{"compound": "Sc2C", "space_group": "P-3m1, no. 164", "method": "PET-OMAD-S (machine-learned potential)", "mean atomic volume [Å^3/atom]": 17.5}
{"compound": "Ni4Cu3", "space_group": "I4/mmm, no. 139", "system": "-1.5% (001) biaxial strain", "method": "EAM (force field)", "mean atomic volume [Å^3/atom]": 11.3}
{"compound": "Nb4Ru4CN3", "space_group": "Amm2", "method": "DFT (r2SCAN)", "mean atomic volume [Å^3/atom]": 12.0}
{"compound": "Pt5Cu", "space_group": "P-62m, no. 189", "method": "EAM (force field)", "mean atomic volume [Å^3/atom]": 14.4}
{"compound": "AgCo2AlTe4", "space_group": "I-42m, no. 121", "method": "DFT (PBEsol)", "remark": "not the ground state; doubtful", "mean atomic volume [Å^3/atom]": 25.4}
{"compound": "LiTiPtGa", "space_group": "P-43m", "method": "TPSS", "mean atomic volume [Å^3/atom]": 14.4}
{"compound": "ordered PbSnS0.5Se1.5", "space_group": "P4mm, no. 99", "method": "optB88-vdW", "mean atomic volume [Å^3/atom]": 28.9}
{"compound": "B7N4P3", "space_group": "I-4m2, no. 119", "system": "under uniaxial strain of +2% in the [100] direction", "method": "hybrid DFT (HSE06)", "mean atomic volume [Å^3/atom]": 8.1}
{"compound": "Mg5In", "space_group": "Amm2, no. 38", "method": "BLYP", "mean atomic volume [Å^3/atom]": 23.9}
{"compound": "Mn2Ir5Rh5", "space_group": "Pmmm, no. 47", "method": "DFT (PBEsol)", "mean atomic volume [Å^3/atom]": 13.5}
{"compound": "CsPbCO3H", "space_group": "P-6m2, no. 187", "system": "external pressure of 4.5 GPa", "method": "PET-OMat-S (machine-learned potential)", "mean atomic volume [Å^3/atom]": 16.8}
{"compound": "CoNiAl2", "space_group": "Pmma, no. 51", "system": "+2% (010) biaxial strain", "method": "EAM (force field)", "mean atomic volume [Å^3/atom]": 11.6}
{"compound": "Mn3Fe2Co2", "space_group": "R3m", "system": "-0.5% biaxial strain in the (0001) plane", "method": "hybrid DFT (HSE06)", "mean atomic volume [Å^3/atom]": 9.9}
{"compound": "PbMg2Se2Te", "space_group": "Immm", "system": "+0.75% uniaxial strain along [001]", "method": "DFT (r2SCAN)", "mean atomic volume [Å^3/atom]": 26.0}
{"compound": "Pb3HgS2Se2", "space_group": "R3m, no. 160", "method": "DFT (PBEsol)", "mean atomic volume [Å^3/atom]": 25.6}
{"compound": "Al4B3P3As4", "space_group": "R3m", "system": "+0.75% uniaxial strain along [0001]", "method": "MACE-MPA-0 (machine-learned potential)", "mean atomic volume [Å^3/atom]": 18.5}
{"compound": "Fe5B2Si", "space_group": "I4/mcm", "method": "DFT (PBEsol)", "mean atomic volume [Å^3/atom]": 9.4}
{"compound": "MoPtGe", "space_group": "Pnma, no. 62", "method": "PET-OMat-S (machine-learned potential)", "mean atomic volume [Å^3/atom]": 15.5}
{"compound": "SrCaO2", "space_group": "R-3m", "system": "-2% biaxial strain in the (0001) plane", "method": "PET-OMat-S+D3(BJ) (machine-learned potential)", "mean atomic volume [Å^3/atom]": 15.0}
{"compound": "ordered In2Se0.5S0.5", "space_group": "Amm2, no. 38", "method": "DFT (r2SCAN)", "mean atomic volume [Å^3/atom]": 25.8}
{"compound": "Sc8Ru2LiZn", "space_group": "I4/mmm, no. 139", "method": "DFT (PBEsol)", "mean atomic volume [Å^3/atom]": 19.7}
{"compound": "Ga4NP3", "space_group": "P3m1, no. 156", "system": "under uniaxial strain of +1% in the [1-100] direction", "method": "DFT-LDA", "mean atomic volume [Å^3/atom]": 17.9}
{"compound": "CI3F3Ge", "space_group": "C2/m", "method": "HSE06+D3", "mean atomic volume [Å^3/atom]": 32.1}
{"compound": "AgGa2S3I", "space_group": "Cm, no. 8", "method": "DFT (r2SCAN)", "mean atomic volume [Å^3/atom]": 24.7}